Calculated properties

Compound, Space group, Case, Functional, Remark, Result
"F/Ge(100), coverage 12.5 F nm⁻², adsorbed on the clean p(2×2) buckled-dimer reconstruction", -, "reaction F(g) → F(surface), 1.28 nm² cell", HSE06//r²SCAN+rVV10, "r2SCAN+rVV10 missed its lab check on metals; a rebuilt layer, which a real surface needn't reach", average ΔE of reaction over the coverage range from zero to the present coverage -4.20 eV
α-quartz SiO2, P3221, "F on O's site next to a vacancy of O, charge +1, atom: Si with 2 O at 1.59 to 1.60 Å, 1 F at 1.83 Å and 1 Si at 2.43 Å, 1.1 Å from the defect", HSE06 ΔSCF on r²SCAN geometries, such values missed their lab check; the frozen core may make Si's shifts 10 to 20% too large, "EB(Si 2p) − EB(Si 2p, perfect crystal) 1.51 eV"
amorphous HfO2 with 6.7 OH per 100 Å² of surface, -, "reaction [C4H9S]* + HfI4 → I* + [C4H9S]HfI3 at a full inhibitor layer of butanethiol (bound by BuSH + OH* → C4H9S* + H2O; 3.3 per nm²), 1.19 nm² cell, gas at 10 Pa", transition-state theory on r²SCAN+rVV10, "not checked against measurements; from a constrained structure, not a true saddle; in the adsorbed product the ligand only bridges to the surface; one patch of a glass that a learned potential made; with estimated vibrations", log10 of the reverse rate constant in s⁻¹ at 250 °C 8.8
Mo substituting for Ru at the Σ5 (310)[001] symmetric tilt grain boundary in RuAl with the CsCl structure, -, "substituting for Ru 3.2 Å from the boundary plane, one solute atom per 0.84 nm²", r2SCAN, not checked against measurements, segregation energy from substitutional solution in the RuAl bulk (negative when the solute is bound) 0.38 eV
non-crystalline In-Zn oxide of metal composition In:Zn = 2:1, -, "O atom (of a hydroxyl; neighbours In at 2.21 Å (which has 6 O), In at 2.28 Å (6 O); H at 0.967 Å; 0.97 Å from the defect) at an O vacancy holding two H (charge +2; as one H on metal and a hydroxyl; the missing O was bonded to 2 In and 2 Zn; nearest metals In at 2.0 Å, Zn at 2.1 Å, In at 2.7 Å, Zn at 3.3 Å and Zn at 3.4 Å)", r2SCAN, "not checked against measurements; a learned potential made the glass; without the cell's charged background, about 0.2 eV higher per unit of positive charge; with the core hole its sign may differ", initial-state O 1s binding energy relative to the average for oxygen in the defect-free film 0.73 eV; initial-state ΔBE(O 1s) vs. the same atom without the defect 0.76 eV
Mo monomer on Ta(110) with a quarter of the first-layer atoms replaced by Ru, -, -, transition-state theory on PBEsol with r²SCAN+rVV10's prefactor, not checked against measurements; the added element's arrangement is assumed, single-path hopping rate in the most favorable direction at 25 °C 1.3e-11 s⁻¹; single-path hopping rate in the most favorable direction at 100 °C 7.3e-07 s⁻¹; single-path hopping rate in the most favorable direction at 250 °C 0.19 s⁻¹; single-path hopping rate in the most favorable direction at 400 °C 190 s⁻¹
S replacing O at the 180° (21-30) DW in wurtzite-phase ZnO, -, "an IDB* with a kink every 2½ cells, whose step moves those kinks, charge 0, one defect per 89 Å² of wall", LDA on r²SCAN+rVV10 geometries, not checked against measurements, energy of attraction between the defect and the domain wall (negative if they repel) 0.015 eV; magnitude of the defect energy difference between the two domains 0.000 eV
the gas-phase ligand exchange Co(CH2CHCH2)(CO)3 + SiH2Cl2 → CoH(CO)3 + SiHCl2CH2CHCH2, -, -, transition-state theory with Eckart tunneling on ωB97M-V//ωB97X-D3(BJ), "not checked against measurements; part of the path wasn't followed, so the barrier may be higher", log10 of the ratio of reaction rate to collision rate at 100 °C in the high-pressure limit -19.5; log10 of the ratio of reaction rate to collision rate at 200 °C in the high-pressure limit -16.6; log10 of the ratio of reaction rate to collision rate at 300 °C in the high-pressure limit -14.7; log10 of the ratio of reaction rate to collision rate at 400 °C in the high-pressure limit -13.3
reaction Si(CH3)(N(C(CH3)(NCH3))(CH3))* → Me-amd* + SiCH3* on Ir(111), -, "Me-amd: N,N'-dimethylacetamidinate", rev-vdW-DF2, not checked against measurements, "surface reaction energy ΔE, each adsorbate in its own cell -0.38 eV"
S at the symmetric [1-210] tilt grain boundary with (10-12) boundary plane in hcp Ru, -, one solute atom per 0.69 nm², PBEsol, only its sign in r2SCAN was checked against measurements, "change in Griffith work of interfacial separation per solute atom (Rice-Wang, negative if embrittling), solute at the energetically preferred site on either fracture surface -3.16 eV"
ionizing collision of an electron with a free VCl2 molecule producing VCl + Cl⁺ + 2e, -, -, r²SCAN-D4//ωB97X-D3(BJ), not checked against measurements, thermodynamic threshold (T = 0 K) 17.78 eV
amorphous Ga-Zn oxide (Ga:Zn = 2:1), -, "O atom (bonded to 3 Ga; 2.54 Å from the defect) at interstitial H (charge +1; as a hydroxyl; nearest metals Ga at 2.4 Å, Zn at 2.5 Å, Zn at 2.5 Å, Ga at 2.7 Å and Ga at 2.8 Å)", HSE06 on r²SCAN geometries, such values missed their lab check; a learned potential made the glass, ¹⁷O quadrupolar coupling constant C_Q 6.10 MHz
aqueous cleavage of the Si-H bond of Si(OSiH3)3-H (a cluster model of silicon's native oxide) by two HF, -, "3 further explicit waters, etchant at 1 mol/L, its parts already together, associative path", r²SCAN-D4/SMD//B3LYP-D4, this method missed its lab check, "Gibbs free energy of the reactant complex relative to the separated reactants at 25 °C 38.9 kJ mol⁻¹; ΔG‡(TS1) relative to separated reactants (Si–F formation + 2 H transfers, 25 °C) 62.6 kJ mol⁻¹; Gibbs free energy of the intermediate (adduct) relative to the separated reactants at 25 °C 54.1 kJ mol⁻¹; G_rel of TS2 (Si-H scission, 2 H transfers, T = 25 °C, isolated reactants as zero) 74.9 kJ mol⁻¹; ΔG(separated reactants → product complex) at 25 °C -61.9 kJ mol⁻¹"
the reaction cyclo[C(CH2CH3)(O)CCHCHCHCH]* → cyclo[C(CH2CH3)(O)CCCHCHCH]* + H* on Mo(321), -, -, optB88-vdW//rev-vdW-DF2, not checked against measurements, "surface reaction energy ΔE, each adsorbate in its own cell -0.69 eV"
"shorted SrRuO3(001)/PbTiO3(001)/SrRuO3(001) MFM stack (tetragonal P4mm ferroelectric, SrO electrode termination)", -, "17 cation planes thick, ending in TiO2, at -2% biaxial strain, cubic perovskite SrRuO3 strained to fit the film, abrupt single-domain model", PBEsol on r²SCAN+rVV10 geometries, "not checked against measurements; sensitive to spin; carriers spilled into the film in r2SCAN+rVV10, so barriers and fields reflect a pinned band edge, not the interface", normal component of the electric field within the film (negative if directed against the polarisation) -5.7 MV/cm
amorphous InGaZnO4 (a-InGaZnO4), -, "Zn atom (bonded to 4 O; to 3 O without the defect; 2.62 Å from the defect) at an O vacancy (charge +2; the missing O was bonded to 1 Ga and 2 Zn; nearest metals Zn at 1.9 Å, Ga at 2.1 Å, Zn at 2.6 Å, Zn at 2.8 Å and Zn at 3.3 Å)", r2SCAN, "not checked against measurements; a learned potential made the glass; without the cell's charged background, about 0.2 eV higher per unit of positive charge; with the core hole its sign may differ", initial-state Zn 1s binding energy relative to the average for zinc in the defect-free film 0.49 eV; initial-state ΔBE(Zn 1s) vs. the same atom without the defect -0.32 eV
TiSi2, Cmcm, "interstitial H, most stable site, H taken from H2 gas", PBEsol on rescaled r²SCAN geometries, not checked against measurements, solution energy E_sol excluding zero-point energy 0.94 eV; zero-point-corrected dissolution energy (zero-point term from r²SCAN) 1.00 eV
gas-phase ion-pair formation e⁻ + WOCl4(PMe3) → WCl4(PMe3)⁺ + O⁻ + e⁻, -, -, ωB97M-V//ωB97X-D3(BJ), not checked against measurements, thermodynamic threshold (T = 0 K) 11.30 eV
gas-phase unimolecular decomposition of the BH3(OH2) cation to BH2(OH2) + H⁺, -, -, ωB97M-V//ωB97X-D3(BJ), not checked against measurements, D(0 K) 8.42 eV
aqueous [Ge(C6H4O7)(OH)2(H2O)]²⁻, -, "octahedral, singlet, ligand bound by 1 alcohol O and 2 carboxyl O; ligand, in any protonation state: citrate", B3LYP-D4/C-PCM with no outer waters, -, bond length from Ge to the ligand's alcohol O 1.842 Å; Ge–O(carboxyl) bond length 1.968 angstrom; min. bond length (Ge-OH) 1.819 angstrom; longest Ge–OH bond length 1.829 angstrom; Ge–OH2 bond length 2.143 angstrom
gaseous GeHI2⁺, -, cation of: diiodogermyl radical, ωB97M-V//ωB97X-D3(BJ), -, ground-state 2S + 1 value 1
β-Si3N4, P63/m, "C on Si's site next to interstitial H, charge +1, C1 symmetry, local vibrational mode: the 3rd highest of 5, shared by the defect's C and H", r2SCAN, -, change in harmonic wavenumber when the defect's carbon-12 atom is replaced by carbon-13 -6.3 cm⁻¹; change in harmonic vibrational frequency upon ¹⁵N labeling of one ¹⁴N located 1.00 Å from the H of the defect -4.0 cm⁻¹
clean (110) facet of W, -, "reaction [C11H19O2]* + HfCp(NMe2)3 → NMe2* + [C11H19O2]Hf(C5H5)(NMe2)2* (HfCp(NMe2)3 = (cyclopentadienyl)tris(dimethylamido)hafnium) at a full inhibitor layer of 2,2,6,6-tetramethyl-3,5-heptanedione (enol) (bound by Hthd → C11H19O2* + ½ H2; 1.3 per nm²), 1.48 nm² cell, gas at 10 Pa", transition-state theory on rev-vdW-DF2//r²SCAN+rVV10, "not checked against measurements; from a constrained structure, not a true saddle; with estimated vibrations", log10 of the rate constant from the adsorbed state in s⁻¹ at 250 °C -49.9
Mo(NH2)(HI)I adsorbed on the Mo/N-terminated (001) surface of β-Mo2N, -, -, optB88-vdW//rev-vdW-DF2, "the same calculation in rev-vdW-DF2 missed its lab check; some starts fell apart, so it may be short-lived", "energy of formation from Mo(s), HI(g), NH3(g) and H2(g) -3.24 eV"
IrSn4, I41/acd, r2SCAN structure, r²SCAN + spin-orbit coupling, -, vF (Fermi-surface average) 6.11 ×10⁵ m/s
aqueous oxidation of the Ge-Ge bond of Ge(SiH3)2(OH)-GeH3 (a cluster model of SiGe) by peracetic acid, -, "3 further explicit waters, etchant at 1 mol/L, one-step oxidation", ωB97M-V/SMD//B3LYP-D4, "this method missed its lab check; B3LYP-D4 and ωB97M-V disagree, so the saddle may be misplaced; probably too high, as this functional overestimates saddles with a long O-O bond; ωB97M-V's barriers for Ge and SiGe are far above those from measured etch rates", electronic part (gas phase) of the Gibbs activation barrier at 25 °C 55.2 kJ mol⁻¹; implicit-solvent correction to the activation free energy at 25 °C 16.7 kJ mol⁻¹; zero-point energy contribution to the Gibbs free energy of activation at 25 °C 2.6 kJ mol⁻¹; thermal enthalpy contribution to the Gibbs free energy of activation at 25 °C -0.1 kJ mol⁻¹; −TΔS‡ at 25 °C 57.5 kJ mol⁻¹
pair of neutral Mo and Re atoms in vacuum, -, "lowest electronic state found, relative to the separate atoms", scalar-relativistic PBE0, "not checked against measurements; lacks spin-orbit coupling, which matters here", pair potential V(r) at r = 1.1 Å 130.8 eV; pair potential V(r) at r = 1.2 Å 76.95 eV; pair potential V(r) at r = 1.3 Å 44.06 eV; pair potential V(r) at r = 1.4 Å 24.02 eV; pair potential V(r) at r = 1.5 Å 12.02 eV; pair potential V(r) at r = 1.6 Å 5.081 eV
Nb(110) with 3.3×10¹⁴ F/cm² on its terrace, -, "etch step *NbF3 + *F → NbF4(g) (the Nb is an adatom, and takes F from the terrace), 1.23 nm² cell", RPBE//r²SCAN+rVV10, not checked against measurements; the initial surface has a lower form, "E(adsorbed product, lowest form found) − E(reactant state) -0.31 eV"
the gas-phase dissociative ionization e⁻ + ZrCl4(NMe3) → ZrCl4 + NMe3⁺ + 2 e⁻, -, -, B2GP-PLYP-D3(BJ)//ωB97X-D3(BJ), not checked against measurements, thermodynamic threshold (T = 0 K) 8.84 eV
surface reaction NH3(a) → NH2(a) + H(a) on the Si termination of HfSi(210) (unit cell axes b < c < a), -, -, RPBE//rev-vdW-DF2, not checked against measurements, "surface reaction energy ΔE, each adsorbate in its own cell 0.52 eV"
SiO2/Si(001), -, "Si dangling bond (backed by three Si, a model of the Pb1 centre) near the interface, 0.6 Å into the Si from interface 2, total charge 0, reaction: Si• + H2 → Si-H + H", r2SCAN, one path at one site in one model; the same calculation in HSE06 missed its lab check, Ea (forward) 1.03 eV
defect complex of an oxygen vacancy and an added fluorine atom near the a-HfO2/a-InGaZnO4 heterointerface, -, 0.0 Å into the amorphous HfO2 from interface 1, HSE06, one site in one model, "net spin magnetic moment in charge state +1 0.00 μ_B; length of the shortest bond formed by the F atom, with Hf, charge state +1 2.082 angstrom; Q(F) from IAO analysis, charge state +1 -0.51 e"